Simulation summary

compound  space group  case  method  result
ScBiAl$_2$O$_6$  R3, #146  uniaxial ε_[0001] = +1.6%, ε$_⊥$ = 0  PBE  mean nearest-neighbour distance 1.977 Å; shortest Al–X distance (X in the first shell) 1.888 Å; d$_{max}$ from Al to its first coordination shell 2.022 Å
PbSeO$_3$  -  two-dimensional crystal, in-plane strain: -0.75%, biaxial  PBEsol  mean nearest-neighbour distance 1.830 Å; distance between the outermost atomic planes 2.682 Å; shortest Se–X distance (X in the first shell) 1.678 Å; d$_{max}$ from Se to its first coordination shell 1.744 Å